DFT results

compound & space group & case & theory & DOS near E$_F$ (about ±0.4 eV) [states/eV per atom] \\
\hline
In9 Mg1 Y2 & P4/mmm, no. 123 & neutral Y monovacancy, cell size N$_{atoms}$ = 24 & HSE & 0.404 \\